{"compound": "alpha-aluminum oxide", "space_group": "R-3c", "system": "Ga_Al–C_Al, charge +1, C1 symmetry, local vibrational mode: the 2nd highest of 3", "method": "DFT (r2SCAN)", "KE(defect C)/KE(mode)": 0.75, "fraction of the mode's kinetic energy on an O atom 1.30 Å from the defect's C (larger fraction of 2 such atoms)": 0.12, "kinetic energy distribution (KED) fraction for the more weakly contributing of 2 O atoms located 1.30 Å from the defect C": 0.09, "angle between the c axis and the displacement of the defect C atom [deg]": 90}
{"compound": "4H-silicon carbide", "system": "B_i center, 4H polytype, charge +3, C3v symmetry, local vibrational mode: the highest of 2, in a phonon gap", "method": "DFT (r2SCAN)", "KE(defect B)/KE(mode)": 0.19, "squared amplitude of the normalized mass-weighted eigenvector on a C atom 1.75 Å from the defect B": 0.07, "mode KE fraction on one Si at 2.31 Å from defect B (max. of 3 values)": 0.07, "kinetic energy fraction of the mode localized on the 2nd largest contributor of the 3 Si neighbors at 2.31 Å from the defect B": 0.06, "3rd highest kinetic energy distribution (KED) fraction among the 3 silicon atoms 2.31 Å from the defect's boron": 0.06}
{"compound": "alpha-quartz silicon dioxide", "space_group": "P3221", "system": "V_O–P_Si, charge +1, C1 symmetry, local vibrational mode: the only one, mainly a stretch of O-P, in a phonon gap", "method": "DFT (r2SCAN)", "fraction of the mode's kinetic energy on an O atom 1.56 Å from the defect's P (larger fraction of 2 such atoms)": 0.45, "KE(defect P)/KE(mode)": 0.20, "kinetic energy distribution (KED) fraction for the more weakly contributing of 2 O atoms located 1.56 Å from the defect P": 0.08, "kinetic energy fraction of the mode localized on an O atom near the defect": 0.07}
{"compound": "gallium(III) nitride (GaN)", "system": "H_i–Al_Ga, charge +1, Cs symmetry, local vibrational mode: the 5th highest of 6, in a phonon gap", "method": "DFT (r2SCAN)", "KE(defect Al)/KE(mode)": 0.49, "fraction of the mode's kinetic energy on an N atom 1.88 Å from the defect's Al (larger fraction of 2 such atoms)": 0.08, "fractional contribution of a nearby gallium atom to the kinetic energy of the mode (greater of 2 such contributions)": 0.07, "mode kinetic energy fraction on the smaller contributor of 2 nearby Ga atoms": 0.07, "kinetic energy distribution (KED) fraction for the more weakly contributing of 2 N atoms located 1.88 Å from the defect Al": 0.06, "angle between the c axis and the displacement of the defect Al atom [deg]": 88}
{"compound": "silicon (Si)", "system": "H_i–Ge_Si, charge +1, nearly C3v symmetry, local vibrational mode: the only one, an asymmetric Si-H-Ge stretch", "method": "DFT (r2SCAN)", "remark": "the structure may be metastable in r2SCAN", "KE(defect H)/KE(mode)": 0.99, "angle between ⟨111⟩ and the displacement of the defect H atom [deg]": 0}
{"compound": "bixbyite indium(III) oxide", "space_group": "Ia-3", "system": "O_i–H_i, charge +1, C1 symmetry, local vibrational mode: the highest of 4, mainly a stretch of O-H", "method": "DFT (r2SCAN)", "KE(defect H)/KE(mode)": 0.93, "fraction of the mode's kinetic energy on one O atom 1.02 Å from the defect H atom": 0.07, "angle between ⟨111⟩ and the displacement of the defect H atom [deg]": 20}
{"compound": "baddeleyite-type hafnia", "system": "Nb_Hf–C_O, charge +2, at a 3-fold site of O, C1 symmetry, local vibrational mode: the only one, mainly a stretch of O-C", "method": "DFT (r2SCAN)", "KE(defect C)/KE(mode)": 0.62, "fraction of the mode's kinetic energy on one O atom 1.42 Å from the defect C atom": 0.33}
{"compound": "IGZO (InGaZnO4)", "space_group": "P2/m", "system": "O_i–Al_Zn, Ga and Zn ordered in rows, charge +1, C1 symmetry, local vibrational mode: the 4th highest of 4, mostly of atoms other than the defect's O and Al", "method": "DFT (r2SCAN)", "remark": "may lie within the host's longitudinal optical band", "KE(defect O)/KE(mode)": 0.03, "fractional contribution of a nearby oxygen atom to the kinetic energy of the mode (4th highest of 4 such contributions)": 0.03, "squared amplitude of the normalized mass-weighted eigenvector on a Ga atom 1.87 Å from the defect O": 0.03, "kinetic energy distribution (KED) fraction for the more weakly contributing of 2 O atoms located 1.82 Å from the defect Al": 0.03}
{"compound": "β-Si3N4", "space_group": "P63/m", "system": "C on Si's site, charge -2, C1 symmetry, local vibrational mode: the 2nd highest of 2 found about its light atoms, in a phonon gap", "method": "DFT (r2SCAN)", "remark": "the defect has a further local mode, which wasn't calculated; may lie within the host's longitudinal optical band", "kinetic energy distribution (KED) fraction for the more weakly contributing of 2 N atoms located 1.51 Å from the defect C": 0.05, "angle between the c axis and the displacement of the defect C atom [deg]": 6}